Ge3Li2O13Te2 in P-3 was studied in r²SCAN, where its formation enthalpy equals -1.54 eV/atom. Within r²SCAN, S18Zn19 in P3m1 is found to have a formation enthalpy of -0.93 eV/atom. Within r²SCAN, AlB5Cr4 in Cmcm is found to have a formation enthalpy of -0.36 eV/atom. monoclinic B12C2Mg was studied in r²SCAN, where its formation enthalpy equals -0.19 eV/atom.